| Compound | Symmetry | Case | Functional | Remark | Conduction-band effective mass [m_0] |
|---|---|---|---|---|---|
| MgZn4S4O | Imm2 | - | PBEsol | - | 0.19 |
| α-MgCl2 | R-3m | - | r2SCAN+D3(BJ) | - | 0.38 |
| Li2PdH4 (lithium palladium hydride) | I4/mmm, No. 139 | - | LDA | - | 0.32 |
| ordered W0.5Mo0.5Te2 | Pmma, No. 51 | two-dimensional structure, 1-layer slab | rSCAN | - | 0.46 |
| ordered Sn0.5Ge0.5S0.5Se0.5 | Pm, No. 6 | - | rVV10 | doubtful | 0.42 |
| rucklidgeite (Bi2PbTe4) | - | two-dimensional structure, number of layers: 2 | r2SCAN+rVV10 | - | 0.11 |
| Al5As3Sb2 | Cm | - | PBEsol+D3(BJ) | doubtful | 0.34 |
| Cu3VSe3S | R3m | - | PBEsol | - | 1.50 |
| InGa2Al3P6 (indium gallium aluminum phosphide) | Cm, No. 8 | - | mBJ | doubtful | 0.42 |
| Cs2InAlBrCl5 | I4mm | - | PBEsol | - | 0.40 |
| ordered Mg0.2Zn0.8S | Imm2, No. 44 | - | PBEsol | - | 0.18 |
| ordered Sc0.4In0.2Al0.2Ga0.2N | Imm2, No. 44 | - | PBEsol | - | 0.44 |